Relaxed structures from a DFT study of Au on B's site at the B core of the 30° Shockley partial in BAs (F-43m)

They can include metastable forms and reference structures, such as a clean host or a free molecule. Learned potentials proposed many of the starting structures, and made any amorphous part.

The defect in the perfect supercell (As288AuB287, charge +2), relaxed in r2SCAN:
576
Lattice="17.5808 -16.5754 0 17.5808 16.5754 0 0 0 13.5337" pbc="T T T"
B 19.534 -13.817 0.001
As 19.526 -11.746 0.004
B 21.478 -11.061 0.007
B 15.628 -11.048 0
As 15.623 -8.976 0.002
As 21.465 -8.99 0.013
B 11.719 -8.287 -0.001
B 17.576 -8.288 0.005
B 23.415 -8.301 0.02
As 11.719 -6.214 -0.001
As 17.57 -6.216 0.005
B 13.671 -5.525 0.001
B 19.522 -5.525 0.011
As 13.672 -3.453 0.001
As 19.527 -3.453 0.005
As 25.38 -3.459 0
B 9.768 -2.764 0
B 15.625 -2.764 0.003
B 21.48 -2.762 0.006
B 27.338 -2.749 0.002
As 9.767 -0.692 0.001
As 15.627 -0.692 0.001
As 21.483 -0.69 0.002
As 27.342 -0.655 0.001
B 5.861 -0.005 0
B 11.72 -0.003 0.001
B 17.579 -0.001 0.001
B 23.437 0.002 0
As 5.857 2.065 0.003
As 11.72 2.07 0.003
As 17.581 2.071 0
B 7.811 2.751 0.005
B 13.674 2.756 0.001
As 7.804 4.819 0.009
As 13.677 4.828 0.002
B 9.76 5.508 0.011
As 9.749 7.576 0.024
B 11.722 8.225 0.032
As 23.352 -6.226 0.056
B 25.279 -5.538 0.076
As 11.808 10.247 0.23
B 16.605 -13.812 1.69
As 16.6 -11.741 1.693
As 22.457 -11.748 1.698
B 18.553 -11.053 1.696
B 12.696 -11.048 1.69
As 12.695 -8.975 1.691
As 18.546 -8.982 1.699
As 24.402 -8.989 1.707
B 8.79 -8.287 1.689
B 14.648 -8.287 1.694
B 20.496 -8.291 1.705
As 8.792 -6.214 1.688
As 14.646 -6.215 1.694
As 20.474 -6.219 1.716
As 26.346 -6.231 1.72
B 10.744 -5.525 1.691
B 16.597 -5.525 1.697
B 22.409 -5.526 1.733
B 28.305 -5.534 1.742
As 4.886 -3.453 1.687
As 10.744 -3.453 1.691
As 16.6 -3.453 1.695
As 22.451 -3.453 1.701
As 28.329 -3.454 1.685
B 6.839 -2.764 1.69
B 12.696 -2.764 1.693
B 18.553 -2.762 1.696
B 24.41 -2.763 1.695
B 30.278 -2.759 1.683
As 0.98 -0.689 1.688
As 6.838 -0.694 1.692
As 12.697 -0.692 1.693
As 18.555 -0.691 1.694
As 24.412 -0.688 1.692
As 30.28 -0.684 1.686
B 2.933 -0.001 1.69
B 8.791 -0.006 1.694
B 14.65 -0.003 1.693
B 20.508 0.001 1.693
B 26.361 0.012 1.697
B 32.234 0.003 1.685
As 2.929 2.069 1.692
As 8.789 2.064 1.696
As 14.652 2.068 1.693
As 20.51 2.072 1.69
As 26.369 2.085 1.688
As 32.232 2.076 1.688
B 4.882 2.757 1.695
B 10.742 2.751 1.697
B 16.604 2.76 1.691
B 22.462 2.764 1.69
B 28.323 2.767 1.688
As 10.741 4.82 1.702
As 16.607 4.832 1.689
As 22.464 4.836 1.688
As 28.324 4.841 1.688
B 6.83 5.516 1.701
B 12.7 5.49 1.703
B 18.559 5.524 1.688
B 24.416 5.528 1.688
As 12.712 7.552 1.727
As 18.562 7.596 1.685
As 24.419 7.6 1.687
B 8.776 8.276 1.71
B 14.653 8.279 1.687
B 20.514 8.288 1.686
As 14.672 10.352 1.699
As 20.517 10.36 1.684
B 16.622 11.055 1.682
B 22.469 11.051 1.686
As 16.609 13.126 1.683
B 18.563 13.815 1.685
As 17.581 -14.502 3.381
B 19.534 -13.814 3.384
As 13.672 -11.738 3.382
As 19.53 -11.743 3.387
B 21.483 -11.054 3.389
B 15.625 -11.049 3.384
As 9.766 -8.975 3.38
As 15.622 -8.978 3.386
As 21.478 -8.983 3.393
B 11.719 -8.286 3.382
B 17.573 -8.288 3.39
B 23.43 -8.291 3.397
As 11.719 -6.214 3.383
As 17.565 -6.216 3.394
As 23.422 -6.219 3.402
B 7.817 -5.525 3.38
B 13.671 -5.525 3.385
B 19.512 -5.525 3.401
B 25.378 -5.528 3.405
As 7.816 -3.454 3.381
As 13.672 -3.453 3.385
As 19.527 -3.453 3.391
As 25.39 -3.455 3.386
As 31.259 -3.449 3.374
B 3.912 -2.762 3.379
B 9.768 -2.765 3.383
B 15.625 -2.763 3.386
B 21.481 -2.759 3.391
B 27.344 -2.761 3.374
As 3.91 -0.691 3.381
As 9.768 -0.694 3.385
As 15.627 -0.692 3.385
As 21.483 -0.689 3.387
As 27.346 -0.685 3.377
As 33.212 -0.687 3.377
B 0.003 0.001 3.379
B 5.862 -0.003 3.384
B 11.72 -0.005 3.386
B 17.579 -0.001 3.385
B 23.436 0.002 3.385
B 29.3 0.004 3.376
As 5.86 2.068 3.386
As 11.721 2.066 3.388
As 17.581 2.07 3.383
As 23.439 2.074 3.381
As 29.301 2.077 3.378
B 13.676 2.749 3.387
B 7.813 2.757 3.388
B 19.534 2.762 3.382
B 25.39 2.768 3.381
B 31.255 2.765 3.379
As 7.81 4.828 3.391
As 13.681 4.817 3.393
As 19.537 4.833 3.379
As 25.393 4.84 3.379
B 9.764 5.516 3.391
B 15.63 5.519 3.382
B 21.488 5.526 3.379
B 27.346 5.528 3.38
As 9.761 7.587 3.398
As 15.636 7.591 3.383
As 21.492 7.597 3.377
B 11.716 8.276 3.393
B 17.587 8.287 3.377
B 23.443 8.29 3.378
As 11.724 10.349 3.419
As 17.594 10.358 3.375
As 23.447 10.361 3.376
B 13.675 11.054 3.373
B 19.545 11.053 3.374
As 19.54 13.124 3.376
B 15.632 13.815 3.374
B 16.605 -13.811 5.073
As 16.602 -11.739 5.075
As 22.462 -11.743 5.08
B 18.555 -11.05 5.078
B 12.696 -11.047 5.073
As 12.694 -8.975 5.074
As 18.552 -8.979 5.08
As 24.412 -8.981 5.086
B 8.79 -8.286 5.072
B 14.647 -8.286 5.077
B 20.505 -8.288 5.084
As 8.791 -6.214 5.072
As 14.643 -6.214 5.079
As 20.501 -6.217 5.086
As 26.366 -6.218 5.091
B 10.743 -5.525 5.075
B 16.594 -5.524 5.082
B 22.455 -5.524 5.091
B 28.315 -5.517 5.068
As 4.889 -3.452 5.07
As 10.743 -3.453 5.075
As 16.6 -3.453 5.079
As 22.461 -3.453 5.082
As 28.326 -3.447 5.064
B 6.841 -2.763 5.073
B 12.696 -2.764 5.077
B 18.552 -2.761 5.08
B 24.415 -2.762 5.079
B 30.28 -2.757 5.064
As 0.982 -0.688 5.07
As 6.839 -0.692 5.075
As 12.697 -0.693 5.078
As 18.555 -0.69 5.078
As 24.415 -0.689 5.075
As 30.28 -0.684 5.066
B 2.934 0.001 5.073
B 8.792 -0.003 5.077
B 14.651 -0.006 5.077
B 20.507 0.002 5.077
B 26.367 0.006 5.066
B 32.234 0.004 5.068
As 2.931 2.072 5.075
As 8.79 2.068 5.079
As 14.654 2.064 5.078
As 20.509 2.073 5.074
As 26.369 2.079 5.069
As 32.233 2.076 5.07
B 4.884 2.761 5.077
B 10.743 2.757 5.079
B 16.605 2.759 5.074
B 22.462 2.765 5.073
B 28.323 2.767 5.069
As 10.743 4.829 5.082
As 16.61 4.83 5.073
As 22.464 4.836 5.071
As 28.323 4.84 5.071
B 6.835 5.522 5.082
B 12.698 5.514 5.077
B 18.561 5.524 5.071
B 24.416 5.53 5.07
As 12.704 7.586 5.08
As 18.567 7.594 5.068
As 24.418 7.601 5.07
B 8.786 8.285 5.087
B 14.654 8.287 5.068
B 20.518 8.289 5.068
As 14.668 10.36 5.06
As 20.527 10.36 5.063
B 16.619 11.054 5.061
B 22.475 11.052 5.067
As 16.613 13.126 5.064
B 18.565 13.816 5.067
As 31.266 -3.445 6.75
As 11.736 10.362 6.719
As 17.618 10.361 6.741
B 13.692 11.057 6.744
As 17.584 -14.5 6.763
B 19.536 -13.812 6.766
As 13.673 -11.736 6.763
As 19.533 -11.741 6.769
B 21.486 -11.051 6.771
B 15.627 -11.048 6.766
As 9.766 -8.974 6.763
As 15.624 -8.976 6.768
As 21.483 -8.98 6.774
B 11.719 -8.285 6.766
B 17.576 -8.287 6.77
B 23.437 -8.289 6.777
As 11.718 -6.213 6.767
As 17.573 -6.216 6.772
As 23.437 -6.217 6.781
B 7.816 -5.525 6.764
B 13.669 -5.524 6.77
B 19.525 -5.523 6.773
B 25.394 -5.524 6.787
As 7.815 -3.453 6.765
As 13.672 -3.453 6.769
As 19.53 -3.452 6.771
As 25.396 -3.451 6.773
B 3.915 -2.76 6.761
B 9.768 -2.764 6.767
B 15.625 -2.763 6.77
B 21.484 -2.76 6.771
B 27.347 -2.751 6.755
As 3.912 -0.689 6.763
As 9.768 -0.692 6.768
As 15.627 -0.692 6.77
As 21.484 -0.689 6.768
As 27.347 -0.677 6.755
As 33.215 -0.684 6.758
B 0.006 0.004 6.761
B 5.864 0 6.766
B 11.72 -0.003 6.769
B 17.579 0 6.769
B 23.437 0.003 6.764
B 29.302 0.009 6.756
As 5.861 2.071 6.768
As 11.721 2.07 6.771
As 17.581 2.071 6.768
As 23.439 2.076 6.763
As 29.302 2.081 6.759
B 7.814 2.76 6.77
B 13.676 2.753 6.767
B 19.534 2.763 6.766
B 25.389 2.773 6.756
B 31.256 2.768 6.761
As 7.813 4.832 6.773
As 13.681 4.824 6.764
As 19.536 4.834 6.764
As 25.392 4.843 6.76
B 9.766 5.523 6.773
B 15.632 5.52 6.762
B 21.488 5.527 6.763
B 27.346 5.53 6.761
As 9.766 7.595 6.776
As 15.641 7.592 6.756
As 21.491 7.598 6.762
B 11.72 8.286 6.764
B 17.592 8.289 6.756
B 23.443 8.29 6.762
As 23.445 10.361 6.762
B 19.559 11.053 6.75
As 19.546 13.125 6.757
B 15.638 13.819 6.755
B 28.341 -5.513 8.389
As 28.338 -3.435 8.437
B 30.29 -2.749 8.44
As 30.286 -0.676 8.444
B 26.36 0.028 8.432
B 32.239 0.009 8.449
As 26.367 2.095 8.446
B 28.324 2.773 8.448
As 12.717 7.578 8.439
B 14.668 8.289 8.446
As 14.737 10.365 8.4
B 16.662 11.057 8.423
As 16.625 13.129 8.441
B 18.572 13.82 8.449
B 16.608 -13.809 8.455
As 16.603 -11.737 8.457
As 22.463 -11.742 8.463
B 12.697 -11.045 8.455
B 18.556 -11.05 8.46
As 12.696 -8.973 8.457
As 18.552 -8.979 8.462
As 24.415 -8.98 8.468
B 8.79 -8.286 8.456
B 14.649 -8.286 8.459
B 20.505 -8.289 8.463
As 8.791 -6.214 8.457
As 14.646 -6.214 8.46
As 20.497 -6.218 8.465
As 26.384 -6.218 8.479
B 10.742 -5.525 8.459
B 16.599 -5.524 8.462
B 22.447 -5.522 8.459
As 4.888 -3.452 8.454
As 10.743 -3.452 8.459
As 16.601 -3.453 8.462
As 22.46 -3.451 8.464
B 6.84 -2.763 8.457
B 12.696 -2.763 8.461
B 18.554 -2.762 8.462
B 24.417 -2.76 8.463
As 0.986 -0.685 8.451
As 6.839 -0.691 8.458
As 12.697 -0.691 8.461
As 18.556 -0.69 8.46
As 24.414 -0.684 8.456
B 2.937 0.003 8.455
B 8.792 -0.002 8.46
B 14.65 -0.003 8.461
B 20.509 0.001 8.46
As 2.933 2.073 8.457
As 8.791 2.07 8.461
As 14.652 2.069 8.461
As 20.51 2.073 8.458
As 32.236 2.081 8.451
B 4.886 2.762 8.46
B 10.743 2.76 8.463
B 16.604 2.761 8.458
B 22.462 2.765 8.456
As 10.744 4.834 8.464
As 16.608 4.833 8.457
As 22.464 4.837 8.455
As 28.324 4.845 8.453
B 6.835 5.523 8.465
B 12.703 5.506 8.454
B 18.56 5.526 8.454
B 24.416 5.528 8.454
As 18.564 7.597 8.453
As 24.418 7.6 8.454
B 8.789 8.288 8.467
B 20.516 8.29 8.453
As 20.52 10.361 8.451
B 22.471 11.052 8.454
As 11.923 10.319 9.892
As 17.585 -14.498 10.146
B 19.537 -13.813 10.149
As 13.675 -11.731 10.146
B 15.629 -11.046 10.149
As 9.766 -8.974 10.147
B 11.72 -8.287 10.149
As 11.719 -6.213 10.15
B 7.815 -5.525 10.148
As 7.815 -3.452 10.149
As 31.279 -3.435 10.121
B 3.912 -2.762 10.146
B 27.336 -2.704 10.103
As 3.91 -0.691 10.147
As 33.222 -0.677 10.139
As 27.34 -0.63 10.119
B 0.012 0.006 10.143
B 5.863 -0.002 10.15
B 23.438 0.004 10.149
B 29.308 0.02 10.134
As 23.438 2.076 10.147
As 29.305 2.093 10.14
B 19.534 2.763 10.149
B 25.391 2.769 10.143
B 31.261 2.772 10.144
As 19.535 4.835 10.147
As 25.393 4.842 10.146
B 15.63 5.524 10.148
B 21.488 5.527 10.146
B 27.347 5.528 10.146
As 15.636 7.596 10.144
As 21.49 7.598 10.146
B 11.736 8.272 10.138
B 17.587 8.289 10.143
B 23.442 8.29 10.146
As 17.596 10.361 10.138
As 23.444 10.361 10.146
B 13.784 11.062 10.071
B 19.545 11.052 10.144
As 19.541 13.124 10.144
B 15.646 13.825 10.134
As 19.53 -11.742 10.152
B 21.484 -11.056 10.154
As 15.624 -8.975 10.151
As 21.475 -8.984 10.156
B 17.578 -8.287 10.153
B 23.431 -8.298 10.159
As 17.573 -6.215 10.154
As 23.406 -6.223 10.157
B 13.671 -5.525 10.152
B 19.525 -5.524 10.156
B 25.372 -5.524 10.158
As 13.672 -3.452 10.152
As 19.529 -3.452 10.154
As 25.394 -3.446 10.162
B 9.768 -2.764 10.15
B 15.625 -2.763 10.153
B 21.483 -2.761 10.154
As 9.768 -0.691 10.151
As 15.627 -0.691 10.152
As 21.485 -0.689 10.151
B 11.72 -0.002 10.153
B 17.579 0 10.152
As 5.86 2.069 10.152
As 11.72 2.072 10.154
As 17.581 2.071 10.15
B 7.814 2.759 10.153
B 13.674 2.759 10.152
As 7.81 4.831 10.157
As 13.677 4.831 10.151
B 9.765 5.53 10.158
As 9.761 7.612 10.162
B 16.614 -13.803 11.839
As 22.445 -11.762 11.848
As 16.605 -11.733 11.842
B 12.697 -11.048 11.839
B 18.558 -11.049 11.844
As 12.695 -8.974 11.841
As 18.551 -8.978 11.846
B 8.79 -8.287 11.839
B 14.649 -8.287 11.843
B 20.505 -8.29 11.85
As 8.791 -6.214 11.839
As 14.646 -6.214 11.843
Au 28.284 -5.551 11.785
B 10.743 -5.525 11.841
B 16.598 -5.525 11.846
As 4.887 -3.453 11.838
As 10.744 -3.453 11.842
As 16.601 -3.453 11.845
As 22.455 -3.452 11.848
As 28.354 -3.161 11.803
B 6.84 -2.763 11.84
B 12.696 -2.764 11.843
B 18.553 -2.762 11.845
B 24.41 -2.759 11.846
B 30.326 -2.7 11.818
As 0.979 -0.691 11.837
As 6.838 -0.692 11.842
As 12.697 -0.691 11.844
As 18.555 -0.691 11.844
As 24.413 -0.686 11.841
As 30.312 -0.628 11.827
B 2.932 -0.005 11.84
B 8.791 -0.003 11.843
B 14.65 -0.003 11.843
B 20.509 0.001 11.843
B 26.365 0.009 11.833
B 32.261 0.029 11.832
As 2.926 2.065 11.842
As 8.79 2.07 11.845
As 14.652 2.069 11.843
As 20.51 2.073 11.841
As 26.368 2.086 11.836
As 32.243 2.095 11.836
B 4.877 2.747 11.845
B 10.743 2.761 11.845
B 16.604 2.761 11.842
B 22.463 2.765 11.839
B 28.325 2.767 11.836
As 10.742 4.836 11.848
As 16.606 4.833 11.84
As 22.464 4.837 11.839
As 28.324 4.842 11.838
B 12.697 5.523 11.844
B 18.559 5.525 11.839
B 24.416 5.528 11.838
As 12.706 7.599 11.845
As 18.562 7.597 11.837
As 24.418 7.6 11.838
B 14.657 8.287 11.836
B 20.514 8.289 11.837
As 14.659 10.356 11.822
As 20.518 10.361 11.836
B 16.611 11.052 11.831
B 22.469 11.051 11.838
As 16.608 13.125 11.831
B 18.562 13.813 11.835
As 24.366 -9.033 11.859
As 26.064 -6.333 11.937
As 20.493 -6.217 11.851
B 22.446 -5.525 11.859
B 6.813 5.485 11.852
B 8.73 8.218 11.866
As 17.581 -14.502 13.532
As 13.673 -11.734 13.532
As 9.767 -8.975 13.53
B 7.816 -5.525 13.531
As 7.815 -3.453 13.532
As 31.251 -3.444 13.525
B 3.91 -2.763 13.53
As 3.908 -0.693 13.532
As 33.214 -0.684 13.527
B 0.005 0.001 13.53
B 29.307 0.008 13.527
As 23.438 2.075 13.532
As 29.303 2.086 13.529
B 19.533 2.763 13.532
B 25.391 2.767 13.531
B 31.259 2.768 13.53
As 19.535 4.834 13.531
As 25.393 4.841 13.529
B 15.628 5.522 13.532
B 21.488 5.526 13.53
B 27.347 5.527 13.53
As 15.633 7.594 13.529
As 21.49 7.598 13.529
B 17.585 8.288 13.528
B 23.442 8.289 13.529
As 17.589 10.36 13.524
As 23.445 10.361 13.529
B 13.683 11.051 13.521
B 19.541 11.052 13.526
As 19.538 13.123 13.527
B 15.629 13.815 13.523
